Relaxed structures from a DFT study of Sn on Al's site at the threading mixed (a+c) dislocation in AlN (P63mc)

They can include metastable forms and reference structures, such as a clean host or a free molecule. Learned potentials proposed many of the starting structures, and made any amorphous part.

The defect in the dipole's cell (Al335N336Sn, charge -1), relaxed in r2SCAN:
672
Lattice="18.421 -18.8895 1.8583 18.7425 18.8895 -2.6399 0 0 9.9566" pbc="T T T"
N 13.643 11.691 -1.649
N 22.912 11.655 -1.536
Al 27.489 7.233 -1.42
N 16.75 11.729 -1.415
N 19.861 11.691 -1.4
Al 25.945 9.853 -1.271
N 21.604 14.374 -1.258
N 15.542 14.499 -1.271
N 18.567 14.415 -1.203
Al 26.062 4.582 -1.073
Al 24.436 7.209 -1.091
Al 13.543 9.887 -1.104
Al 15.125 7.183 -0.978
Al 22.885 9.871 -0.995
Al 24.476 12.52 -1.011
Al 23.024 4.527 -0.865
Al 18.265 7.208 -0.875
Al 21.369 7.202 -0.913
Al 16.675 9.91 -0.906
Al 19.801 9.891 -0.874
Al 15.181 12.669 -0.859
N 20.418 17.103 -0.948
N 17.345 17.163 -0.918
Al 27.871 2.029 -0.827
Al 16.831 4.509 -0.796
Al 19.95 4.518 -0.78
Al 18.334 12.599 -0.755
Al 21.429 12.569 -0.802
Al 31.375 1.231 -0.696
Al 24.804 1.874 -0.723
Al 34.487 0.984 -0.629
Al 18.661 1.82 -0.594
Al 21.739 1.825 -0.635
Al 17.081 15.334 -0.526
Al 20.13 15.286 -0.541
N 31.872 4.671 -0.308
Al 28.255 -3.272 -0.187
Al 18.93 18.015 -0.242
Al 9.438 0.456 -0.068
Al 33.406 3.693 -0.098
N 7.094 4.416 -0.009
Al 6.554 0.781 0.063
Al 3.499 0.869 0.076
Al 13.173 -3.683 0.232
N 28.986 4.634 0.313
N 8.831 7.095 0.309
Al 5.43 3.54 0.395
N 10.376 4.27 0.491
N 27.442 7.247 0.459
N 10.397 9.889 0.472
N 8.73 -4.67 0.638
Al 8.619 3.438 0.61
N 25.904 9.88 0.613
Al 11.77 -6.378 0.707
Al 30.554 3.85 0.727
Al 7.192 6.211 0.705
N 11.967 7.108 0.674
N 7.183 -7.278 0.794
Al 30.53 -6.27 0.781
N 26.048 4.561 0.808
N 24.415 7.212 0.796
N 13.559 9.88 0.814
N 31.069 -4.488 0.855
Al 29.02 6.391 0.875
N 15.139 7.168 0.934
N 22.86 9.888 0.897
N 24.425 12.56 0.877
Al 10.26 -9.026 0.973
Al 10.281 -3.876 1.006
N 32.69 -1.578 0.956
N 13.672 4.408 0.971
N 23.031 4.515 1.027
N 18.273 7.203 1.029
N 21.366 7.202 0.983
Al 27.477 9.001 1.035
N 16.682 9.911 1.003
N 19.792 9.901 1.026
N 27.919 1.952 1.06
N 16.85 4.488 1.111
N 19.964 4.506 1.12
Al 10.36 6.128 1.057
N 18.315 12.618 1.15
N 21.393 12.597 1.095
N 15.183 12.661 1.057
Al 8.753 -6.418 1.206
N 5.845 -4.578 1.178
N 31.401 1.387 1.201
N 24.832 1.842 1.175
Al 11.939 8.967 1.226
Al 32.501 -3.433 1.282
N 29.543 -0.549 1.267
N 34.5 1.04 1.276
N 12.491 1.615 1.33
N 15.59 1.763 1.309
N 18.68 1.802 1.307
N 21.759 1.809 1.264
Al 25.984 6.344 1.292
N 26.59 -0.794 1.403
Al 27.62 3.739 1.357
Al 13.556 6.255 1.434
Al 24.416 8.982 1.37
N 20.07 15.324 1.358
N 17.011 15.36 1.379
N 7.801 -1.97 1.504
N 20.483 -0.902 1.498
N 23.548 -0.888 1.452
Al 12.149 3.444 1.544
Al 22.928 6.307 1.533
Al 15.101 8.991 1.499
Al 13.571 11.698 1.464
N 28.39 -3.403 1.644
N 4.743 -1.834 1.62
N 11.311 -1.332 1.631
N 14.335 -0.993 1.629
N 17.412 -0.916 1.552
Al 24.603 3.642 1.609
Al 16.721 6.304 1.61
Al 19.842 6.309 1.635
Al 18.236 9.006 1.605
Al 21.343 8.987 1.562
Al 22.926 11.649 1.554
Al 16.721 11.716 1.643
N 22.322 -14.388 1.716
N 19.205 -14.343 1.73
Al 7.401 -3.752 1.738
N 19.207 -3.612 1.729
N 22.28 -3.614 1.684
N 25.359 -3.585 1.694
Al 34.292 -0.792 1.653
Al 31.303 -0.554 1.729
Al 15.312 3.583 1.719
Al 21.539 3.614 1.731
Al 19.851 11.681 1.679
N 18.884 18.055 1.655
N 20.918 -6.32 1.85
N 9.41 0.488 1.794
Al 26.436 1.014 1.816
Al 29.543 1.324 1.85
Al 18.443 3.612 1.768
N 33.385 3.777 1.774
Al 21.58 14.354 1.829
Al 15.383 14.453 1.818
N 16.149 -14.279 1.884
N 20.927 -11.691 1.869
N 24.075 -11.737 1.93
N 19.421 -8.997 1.947
N 22.537 -9.025 1.919
N 17.829 -6.311 1.946
N 24.037 -6.326 1.871
N 16.154 -3.634 1.851
Al 20.259 0.909 1.947
Al 23.344 0.924 1.889
Al 18.513 14.386 1.88
Al 18.842 -17.978 1.963
N 17.831 -11.651 1.968
N 25.684 -9.032 2.046
N 27.201 -6.278 2.038
Al 4.425 -3.644 1.999
N 6.563 0.82 1.953
Al 14.115 0.836 2.007
N 3.519 0.899 1.975
Al 17.179 0.899 1.979
Al 33.02 1.994 2.027
N 16.338 -8.984 2.123
N 13.145 -3.759 2.098
Al 22.062 -1.797 2.136
Al 25.143 -1.758 2.103
Al 28.221 -1.63 2.053
Al 20.387 17.075 2.129
Al 20.731 -15.297 2.221
N 14.768 -11.613 2.242
N 14.773 -6.344 2.177
Al 18.989 -1.801 2.184
Al 11.169 0.525 2.179
Al 17.313 17.125 2.152
Al 17.66 -15.263 2.299
Al 20.775 -4.509 2.345
Al 23.869 -4.498 2.34
Al 15.928 -1.825 2.272
Al 9.484 -1.481 2.336
Al 6.353 -1.015 2.289
N 5.453 3.574 2.303
Al 19.37 -12.585 2.45
Al 22.471 -12.616 2.425
N 13.268 -8.978 2.443
Al 17.718 -4.509 2.437
Al 27.031 -4.399 2.397
Al 12.889 -1.97 2.393
Al 3.261 -0.922 2.354
Al 20.976 -9.905 2.502
Al 24.098 -9.927 2.547
Al 19.392 -7.204 2.508
Al 22.49 -7.213 2.467
N 8.633 3.441 2.499
N 30.422 3.73 2.498
Al 16.315 -12.545 2.638
Al 17.895 -9.885 2.611
Al 25.634 -7.186 2.562
N 30.436 -6.378 2.632
N 11.717 -6.347 2.586
Al 14.709 -4.555 2.646
N 7.22 6.227 2.615
N 11.728 -11.603 2.66
Al 16.338 -7.208 2.683
Al 8.192 1.6 2.657
Al 5.113 1.746 2.667
Al 2.031 1.802 2.673
Al 27.237 -9.95 2.754
N 10.151 -3.662 2.776
Al 31.963 4.612 2.806
N 28.958 6.366 2.755
Al 14.839 -9.862 2.874
N 10.209 -9 2.853
Al 28.771 -7.163 2.909
Al 30.694 -4.457 2.887
N 27.428 8.98 2.918
Al 13.296 -12.493 3.033
Al 13.296 -7.216 3.006
N 10.415 6.128 2.979
N 8.697 -6.363 3.085
Al 11.706 -4.56 3.105
N 32.384 -3.392 3.146
Al 7.098 4.381 3.055
N 11.97 8.964 3.145
N 27.522 3.674 3.223
N 25.93 6.315 3.178
Al 11.791 -9.862 3.261
N 13.582 6.244 3.344
N 24.378 8.968 3.258
N 12.136 3.451 3.438
Al 29.088 4.618 3.426
N 22.889 6.286 3.427
Al 8.803 7.097 3.373
N 15.109 9.011 3.407
N 22.909 11.655 3.443
N 13.569 11.784 3.365
Al 10.268 -7.255 3.45
N 34.255 -0.762 3.544
N 24.541 3.604 3.499
N 16.715 6.296 3.514
N 19.818 6.295 3.534
N 18.234 9.008 3.508
N 21.324 8.982 3.457
Al 10.369 9.921 3.55
N 7.298 -3.665 3.603
N 31.306 -0.557 3.603
N 15.292 3.563 3.625
N 21.492 3.585 3.629
Al 10.418 4.305 3.577
Al 27.488 7.233 3.558
N 16.734 11.738 3.555
N 19.853 11.694 3.578
N 26.396 0.972 3.713
N 29.515 1.294 3.739
N 18.409 3.589 3.671
Al 11.947 7.134 3.734
Al 25.944 9.853 3.707
N 21.589 14.374 3.722
N 15.377 14.495 3.735
Al 8.848 -4.629 3.758
N 20.215 0.877 3.847
N 23.296 0.889 3.789
N 18.523 14.413 3.78
N 18.861 -17.944 3.865
Al 7.23 -7.263 3.893
N 4.353 -3.597 3.89
N 28.208 -1.676 3.943
N 14.088 0.801 3.902
N 17.143 0.866 3.878
N 33.015 2.037 3.908
Al 26.064 4.578 3.905
Al 24.436 7.208 3.887
Al 13.506 9.938 3.878
N 22.021 -1.83 4.035
N 25.11 -1.793 4.002
Al 32.655 -1.678 4.013
Al 13.649 4.457 4.033
Al 15.115 7.199 3.999
Al 22.884 9.871 3.983
Al 24.474 12.52 3.968
N 20.408 17.1 4.03
N 20.748 -15.27 4.123
N 18.945 -1.835 4.082
N 11.15 0.555 4.053
Al 23.027 4.523 4.113
Al 18.263 7.211 4.104
Al 21.369 7.202 4.066
Al 16.669 9.916 4.071
Al 19.799 9.892 4.105
Al 15.166 12.646 4.129
N 17.324 17.16 4.054
N 17.668 -15.228 4.194
N 20.742 -4.534 4.243
N 23.85 -4.526 4.24
N 15.885 -1.864 4.168
N 9.428 -1.377 4.237
N 6.296 -0.961 4.191
Al 27.878 2.018 4.154
Al 16.829 4.513 4.182
Al 19.95 4.519 4.199
Al 18.325 12.596 4.228
Al 21.425 12.568 4.177
N 19.369 -12.565 4.346
N 22.482 -12.595 4.327
Al 5.855 -4.601 4.277
N 17.672 -4.539 4.329
N 27.012 -4.467 4.299
N 12.869 -2.025 4.271
N 3.207 -0.875 4.254
Al 34.484 0.979 4.345
Al 31.381 1.223 4.279
Al 21.745 1.822 4.343
Al 24.818 1.858 4.253
N 20.968 -9.9 4.401
N 19.362 -7.215 4.403
N 22.473 -7.225 4.37
Al 29.553 -0.532 4.373
Al 12.494 1.684 4.4
Al 15.576 1.796 4.384
Al 18.663 1.821 4.384
Al 17.023 15.336 4.438
Al 20.109 15.285 4.436
N 16.3 -12.519 4.524
N 17.872 -9.878 4.503
N 24.106 -9.927 4.455
N 25.628 -7.213 4.477
N 14.644 -4.592 4.529
Al 23.549 -0.875 4.533
Al 26.614 -0.797 4.481
N 8.142 1.663 4.547
Al 17.368 -17.038 4.586
N 16.292 -7.221 4.571
Al 7.747 -2.044 4.604
Al 17.401 -0.892 4.631
Al 20.474 -0.887 4.576
N 1.989 1.844 4.572
N 5.074 1.793 4.566
N 27.266 -9.959 4.674
Al 4.711 -1.867 4.698
Al 11.284 -1.21 4.727
Al 14.325 -0.95 4.706
N 31.879 4.678 4.672
Al 18.919 18.011 4.734
Al 19.242 -14.374 4.813
Al 22.343 -14.415 4.79
N 14.8 -9.864 4.759
N 28.788 -7.158 4.82
N 30.272 -4.337 4.761
Al 19.203 -3.595 4.808
Al 22.281 -3.597 4.76
Al 25.397 -3.565 4.766
N 13.256 -12.497 4.91
Al 20.943 -11.701 4.947
N 13.237 -7.242 4.889
Al 20.915 -6.305 4.928
Al 24.025 -6.303 4.945
Al 16.158 -3.608 4.937
Al 28.558 -3.468 4.888
Al 9.438 0.457 4.91
Al 33.408 3.693 4.88
Al 16.207 -14.317 4.976
Al 24.071 -11.743 4.999
Al 19.434 -8.993 5.029
Al 22.535 -9.017 4.994
Al 17.838 -6.298 5.03
N 11.619 -4.64 4.971
Al 6.555 0.782 5.042
N 7.097 4.42 4.971
Al 17.867 -11.664 5.055
N 11.743 -9.881 5.142
Al 25.667 -9.018 5.112
Al 27.161 -6.23 5.113
Al 3.5 0.87 5.055
Al 16.368 -8.982 5.212
Al 13.174 -3.683 5.21
Al 14.826 -11.632 5.336
N 10.209 -7.284 5.329
Al 14.795 -6.325 5.272
N 28.983 4.644 5.287
N 8.837 7.108 5.292
Al 5.432 3.542 5.374
N 27.441 7.251 5.438
Al 13.312 -8.991 5.538
Al 30.342 -6.076 5.512
N 10.377 4.274 5.471
N 10.414 9.93 5.468
N 8.727 -4.67 5.617
Al 8.62 3.441 5.589
N 25.904 9.881 5.591
Al 11.769 -6.378 5.686
Al 30.553 3.866 5.695
Al 7.196 6.217 5.684
N 11.967 7.119 5.652
Al 11.788 -11.63 5.758
N 7.182 -7.278 5.773
N 26.045 4.567 5.785
N 24.414 7.214 5.774
N 13.542 9.923 5.786
N 32.647 -1.581 5.935
N 13.671 4.412 5.949
Al 29.02 6.397 5.854
N 15.133 7.181 5.909
N 22.859 9.889 5.875
N 24.425 12.561 5.855
Al 10.26 -9.026 5.951
Al 10.28 -3.877 5.984
N 27.915 1.965 6.039
N 23.028 4.518 6.004
Al 10.363 6.134 6.035
N 18.271 7.205 6.006
N 21.364 7.203 5.96
Al 27.477 9.003 6.014
N 16.681 9.918 5.978
N 19.791 9.903 6.004
N 15.199 12.673 6.038
N 24.823 1.851 6.148
N 16.847 4.492 6.088
N 19.962 4.508 6.098
N 18.315 12.619 6.131
N 21.393 12.597 6.073
Al 8.752 -6.419 6.185
N 5.839 -4.578 6.157
Al 32.352 -3.388 6.233
N 31.406 1.385 6.181
N 21.757 1.811 6.242
Al 11.943 8.98 6.206
N 29.529 -0.526 6.252
N 34.495 1.036 6.252
N 12.49 1.616 6.307
N 15.589 1.765 6.287
N 18.678 1.803 6.285
Al 27.619 3.75 6.334
Al 25.983 6.348 6.27
Al 24.416 8.984 6.348
N 20.069 15.325 6.332
N 17.006 15.371 6.328
N 23.541 -0.884 6.429
N 26.565 -0.768 6.364
Al 13.555 6.26 6.412
Al 13.557 11.76 6.397
N 17.329 -16.997 6.484
N 7.8 -1.97 6.483
N 17.41 -0.915 6.53
N 20.48 -0.901 6.475
Al 12.15 3.446 6.522
Al 22.927 6.31 6.511
Al 15.094 9.009 6.47
Al 21.341 8.988 6.541
Al 22.926 11.649 6.532
N 4.739 -1.835 6.598
N 11.311 -1.33 6.609
N 14.335 -0.993 6.607
Al 34.276 -0.793 6.621
Al 24.599 3.648 6.584
Al 16.718 6.309 6.585
Al 19.84 6.31 6.613
Al 18.234 9.007 6.584
Al 16.724 11.715 6.636
N 18.883 18.054 6.631
N 22.323 -14.387 6.695
N 19.205 -14.342 6.709
Al 7.398 -3.752 6.716
N 19.205 -3.612 6.706
N 22.272 -3.612 6.66
N 25.334 -3.579 6.663
N 28.305 -3.346 6.675
Al 31.284 -0.527 6.714
Al 15.312 3.585 6.697
Al 18.441 3.614 6.745
Al 21.537 3.615 6.708
Al 19.852 11.682 6.659
N 20.928 -11.69 6.847
N 20.918 -6.321 6.829
N 16.154 -3.633 6.829
N 9.41 0.488 6.772
Al 26.423 1.03 6.78
Al 29.541 1.35 6.826
N 33.387 3.776 6.753
Al 15.414 14.448 6.797
Al 21.579 14.355 6.805
Al 18.842 -17.978 6.942
N 16.15 -14.278 6.862
N 17.832 -11.651 6.946
N 24.077 -11.735 6.908
N 19.421 -8.997 6.925
N 22.539 -9.025 6.898
N 17.83 -6.311 6.925
N 24.038 -6.326 6.853
N 6.562 0.82 6.932
Al 20.257 0.91 6.924
Al 23.34 0.927 6.864
Al 18.51 14.393 6.853
N 25.689 -9.025 7.024
N 27.196 -6.254 7.027
Al 4.417 -3.645 6.977
Al 28.168 -1.589 6.997
Al 14.114 0.837 6.985
N 3.517 0.898 6.953
Al 17.178 0.9 6.957
Al 33.021 1.995 7.005
N 16.339 -8.983 7.101
N 13.145 -3.758 7.075
Al 22.056 -1.796 7.11
Al 25.133 -1.751 7.07
Al 17.315 17.125 7.132
Al 20.387 17.075 7.106
Al 20.731 -15.297 7.199
N 14.77 -11.611 7.22
N 14.773 -6.344 7.155
Al 18.987 -1.801 7.162
Al 11.169 0.526 7.157
Al 17.66 -15.263 7.277
Al 20.771 -4.509 7.322
Al 23.854 -4.496 7.31
Al 15.927 -1.824 7.25
Al 9.484 -1.48 7.314
Al 6.351 -1.016 7.268
Al 3.255 -0.923 7.332
N 5.453 3.575 7.281
Al 19.371 -12.585 7.428
Al 22.472 -12.615 7.403
N 13.268 -8.977 7.421
Al 22.491 -7.214 7.446
Al 17.717 -4.509 7.415
Al 26.98 -4.378 7.353
Al 12.889 -1.97 7.371
Al 20.977 -9.905 7.48
Al 24.102 -9.923 7.525
Al 19.392 -7.204 7.486
Al 25.64 -7.182 7.547
N 30.471 -6.143 7.499
N 8.634 3.442 7.478
N 30.42 3.727 7.465
Al 16.315 -12.545 7.616
N 11.729 -11.6 7.638
Al 17.896 -9.885 7.589
N 11.718 -6.346 7.564
Al 14.709 -4.555 7.624
Al 8.191 1.6 7.635
Al 5.112 1.746 7.644
N 7.223 6.231 7.593
Al 27.247 -9.929 7.736
Al 16.338 -7.207 7.661
Al 2.029 1.801 7.65
N 28.959 6.365 7.734
N 10.21 -8.999 7.831
Al 28.818 -7.081 7.845
N 10.151 -3.661 7.753
Al 31.961 4.609 7.782
Al 14.84 -9.861 7.852
N 27.429 8.98 7.897
Al 13.298 -12.489 8.012
Al 13.297 -7.215 7.985
Al 7.098 4.383 8.032
N 10.417 6.129 7.957
N 8.697 -6.363 8.063
Al 11.706 -4.56 8.082
N 32.351 -3.389 8.13
N 11.982 8.957 8.123
Al 11.791 -9.86 8.239
N 27.522 3.683 8.2
N 25.93 6.318 8.156
N 24.379 8.969 8.236
N 13.585 6.24 8.323
Al 8.807 7.102 8.349
Al 10.269 -7.254 8.429
N 12.135 3.451 8.416
Al 29.092 4.616 8.407
N 22.888 6.288 8.405
N 15.133 8.982 8.378
N 21.326 8.982 8.436
N 34.258 -0.757 8.513
N 24.536 3.613 8.476
N 16.721 6.288 8.49
N 19.82 6.294 8.512
N 18.24 9.003 8.486
Al 10.388 9.936 8.514
Sn 30.421 -4.182 8.617
N 7.298 -3.665 8.581
N 31.289 -0.56 8.59
N 15.292 3.561 8.604
N 18.41 3.587 8.648
N 21.49 3.587 8.607
Al 10.417 4.304 8.554
Al 8.848 -4.628 8.736
N 26.374 1.004 8.684
N 29.514 1.312 8.718
Al 11.947 7.128 8.713
N 18.857 -17.947 8.844
N 20.211 0.877 8.825
N 23.288 0.895 8.766
Al 7.231 -7.262 8.871
N 4.353 -3.597 8.867
N 28.117 -1.563 8.902
N 14.087 0.8 8.88
N 17.141 0.866 8.856
N 33.014 2.033 8.886
N 22.008 -1.829 9.012
N 25.084 -1.78 8.979
Al 32.67 -1.626 9.026
N 11.149 0.555 9.031
Al 13.649 4.454 9.011
N 20.748 -15.271 9.101
N 15.883 -1.865 9.146
N 18.94 -1.836 9.06
N 17.667 -15.23 9.172
N 20.73 -4.536 9.22
N 23.815 -4.529 9.215
N 12.868 -2.026 9.249
N 9.427 -1.377 9.214
N 6.296 -0.961 9.169
N 3.206 -0.876 9.231
N 19.369 -12.566 9.324
N 22.483 -12.595 9.306
N 22.475 -7.228 9.349
Al 5.854 -4.6 9.255
N 17.668 -4.54 9.307
N 26.909 -4.449 9.265
Al 29.527 -0.505 9.35
N 20.969 -9.9 9.38
N 24.11 -9.924 9.433
N 19.362 -7.216 9.381
Al 12.493 1.683 9.378
Al 15.575 1.795 9.363
N 16.3 -12.519 9.503
N 17.872 -9.879 9.481
N 16.292 -7.222 9.549
N 25.646 -7.207 9.46
N 14.643 -4.592 9.507
Al 23.527 -0.867 9.511
Al 26.551 -0.736 9.469
N 8.141 1.662 9.525
N 1.989 1.844 9.55
N 5.073 1.792 9.543
Al 17.365 -17.04 9.563
Al 7.747 -2.044 9.582
Al 17.398 -0.892 9.609
Al 20.466 -0.885 9.555
N 14.8 -9.865 9.738
N 27.277 -9.943 9.652
Al 22.26 -3.596 9.741
Al 4.71 -1.867 9.676
Al 11.283 -1.21 9.705
Al 14.323 -0.95 9.684
Al 19.242 -14.375 9.791
Al 22.343 -14.415 9.768
N 28.884 -7.087 9.781
Al 19.196 -3.595 9.788
Al 25.321 -3.554 9.752
N 13.255 -12.499 9.889
Al 20.943 -11.701 9.926
N 13.237 -7.242 9.868
Al 20.915 -6.307 9.905
Al 24.028 -6.303 9.922
N 11.619 -4.64 9.949
Al 16.155 -3.608 9.916
Al 16.208 -14.318 9.955
Al 17.867 -11.665 10.033
Al 24.072 -11.742 9.977
Al 19.434 -8.994 10.007
Al 22.536 -9.018 9.973
Al 17.837 -6.298 10.008
N 11.743 -9.881 10.12
Al 25.671 -9.015 10.093
Al 27.187 -6.215 10.089
Al 16.368 -8.982 10.191
Al 14.825 -11.634 10.315
N 10.209 -7.284 10.307
Al 14.795 -6.325 10.25
Al 13.312 -8.991 10.516
Al 11.789 -11.63 10.737
N 17.33 -16.997 11.461
